Ni$_{2}$AlSi (Pmc2$_{1}$); PBE; formation energy -0.47 eV/atom
Be$_{2}$GaO$_{4}$H (P$\bar{3}$m1), without spin polarization; r²SCAN+rVV10; formation energy -2.34 eV/atom
Rb$_{4}$PbO$_{4}$ (P$\bar{4}$2$_{1}$c); PBE; formation energy -1.17 eV/atom
LuCdSbTe (P3m1); HSE06; formation energy -0.85 eV/atom
KTcCuH$_{9}$ (P$\bar{6}$m2); r2SCAN; formation energy -0.09 eV/atom
Lu$_{2}$GeO (P4/nmm); HSE06; formation energy -1.93 eV/atom
Cs$_{3}$TlMo$_{2}$O$_{8}$ (P$\bar{3}$m1); r2SCAN; formation energy -2.09 eV/atom
zinc-blende MgTe; HSE06; formation energy -1.04 eV/atom; vs experimental value: MgTe (phase not stated): formation enthalpy = -209.3 kJ/mol (298.15 K)
V$_{2}$Co$_{10}$PdPt$_{3}$ (Pmm2); r2SCAN; formation energy -0.17 eV/atom
Yb$_{2}$PdPb (Fm$\bar{3}$m); PBE; formation energy -0.55 eV/atom
Cs$_{2}$NaTlH$_{6}$ (Fm$\bar{3}$m); PBE0; formation energy 0.00 eV/atom
Nb$_{2}$Te$_{2}$ICl$_{5}$ (P2); r²SCAN+D4; formation energy -1.17 eV/atom
NaFePdF6 (R3); r²SCAN+U; formation energy -2.26 eV/atom
YMoSbO6 (P21); PBE; formation energy -2.27 eV/atom
Na3Li7S5 (I4mm); r²SCAN+rVV10; formation energy -1.42 eV/atom
CsAg2TaS4 (I-42m); r²SCAN+rVV10; formation energy -0.84 eV/atom
MnRuF$_{5}$ (C2/c); r2SCAN; formation energy -2.28 eV/atom
DyBO$_{3}$ (Ama2); r²SCAN+rVV10; formation energy -3.36 eV/atom
NiF$_{3}$ (P321); r²SCAN+U; formation energy -1.77 eV/atom
Ba$_{2}$FeAuO$_{6}$ (Fm$\bar{3}$m); r²SCAN+U; formation energy -1.80 eV/atom
thortveitite-type Mn$_{2}$P$_{2}$O$_{7}$ (C2/m); r²SCAN+rVV10; formation energy -2.38 eV/atom
AgAuCl$_{4}$ (P4/mbm); rev-vdW-DF2; formation energy -0.42 eV/atom
Bi$_{2}$AuS$_{2}$Cl$_{3}$ (C2/m); vdW-DF3-opt2; formation energy -0.67 eV/atom
LiGdSiO4 (I-4); PBE; formation energy -2.88 eV/atom